Simulation summary

3C-silicon carbide (110), 13.9 Å thick hydrogen-passivated film; PBE; ionization energy: 5.1 eV
chalcopyrite zinc germanium arsenide (110) (I4̄2d, No. 122), 8.1 Å thin film; PBE; ionization energy: 4.9 eV
MgZn4S5 (R3m), (11-20) surface, 3.9 Å film; PBE; ionization energy: 6.2 eV
MgSnAs₂, (112̄0)-cut slab, thickness t ≈ 9 Å (ordered-cell indices), Sb substitution at the outermost As sites; HSE06; ionization energy: 5.4 eV
BiSb₃S₃Te₃, Se_Te (site 1 of 3) in a sheet, site fraction 1/6; PBEsol+D3 (remark: doubtful); ionization energy: 5.1 eV
phosphorus, Sb_P in a sheet, doped with 5.56% antimony; PBEsol (remark: doubtful); ionization energy: 6.0 eV
beta-yttrium pyrosilicate (110), 16.3 Å thin film; PBE; ionization energy: 6.3 eV
RbSrCO₃F, (112̄0)-cut slab, thickness ≈ 8 Å, S substituted for the outermost O; HSE06@PBE; ionization energy: 6.1 eV
rhombohedral GaBAsSb (112̄0) (R3m, No. 160), 7.6 Å thin film; LDA; ionization energy: 5.1 eV
rhombohedral Zr₂N₂ClBr (R3m, No. 160), 2D form, 3-layer slab; r2SCAN (remark: doubtful); ionization energy: 6.8 eV
LN, (101̄1)-cut slab, thickness ≈ 9 Å, S substituted for the outermost O; r2SCAN; ionization energy: 7.3 eV
Janus SnSSe (P3m1), sheet, 2 layers; PBEsol+D3 (remark: doubtful); ionization energy: 5.9 eV
CuPt-ordered InGaSb₂ (112̄0) (R3m, No. 160), 9.1 Å thin film; HSE06; ionization energy: 4.9 eV
rutile GeO2 (P42/mnm), (100) surface, 8.9 Å film; PBEsol; ionization energy: 8.4 eV
tetragonal Hg₄ZnTe₅ (100) (I4̄m2, No. 119), 4.6 Å thin film; PBE; ionization energy: 5.1 eV
trigonal Cd₂AsCl (112̄0) (P3m1, No. 156), 4.4 Å thin film; PBEsol; ionization energy: 5.6 eV